Simulation summary

Q: What does rev-vdW-DF2 on r²SCAN+rVV10 geometries give for one Ne atom in a-SiBCN (8 at.% H, Si28B24N54C8H10 supercell) (at one cell's bottleneck, in a ring of 3 Si, 4 B, 1 C and 6 N atoms, centred 1.41 Å from the nearest atom of the undisturbed glass, closest contact Ne to H 1.88 Å) (remark: not checked against measurements; the glass is a bond-switching model)?
A: The barrier to permeation (highest point of the easiest path through the glass, relative to the free gas) is 0.97 eV and the barrier to diffusion (highest point of the easiest path through the glass, relative to the lowest site) is 1.10 eV.

Q: What does r²SCAN+rVV10 give for a C atom (in C4H10Ga; bonded to 3 H and C; C-C 1.54 Å) of reacted GaEt3 (split into C4H10Ga (on Al and O) and C2H5 (on Al)) on clean α-Al2O3(0001) slab (coverage 0.73 per nm²) (remark: other products may be lower)?
A: The bond length C-H is 1.09 Å and the height above the adsorbate-free surface's top heavy atom is 3.1 Å.

Task: estimate the r²SCAN + Landauer transport result for fcc Ir asymmetric Σ75 grain boundary (3 -4 0)/(2 -11 10) (52.2°) with interstitial C (site ranked 19 of 160 from the most stable by a learned potential, 0.9 solute atoms per nm²) (remark: this method missed its lab check on pure metals' clean boundaries).
Answer: specific resistance added to the clean boundary's 0.025 fΩ m², specific resistance 0.612 fΩ m², mean electron reflection probability (incident from the (3 -4 0) grain) 55.7 %, mean electron reflection probability (incident from the (2 -11 10) grain) 55.0 % and Landauer conductance per area 0.9041 ×10¹⁵ S/m²

Task: estimate the ωB97M-V//ωB97X-D3(BJ) result for the gas-phase ion-pair formation e⁻ + MoMe(CO) → MoMe⁻ + CO⁺ + e⁻ (remark: not checked against measurements).
Answer: thermochemical threshold energy at 0 K 14.55 eV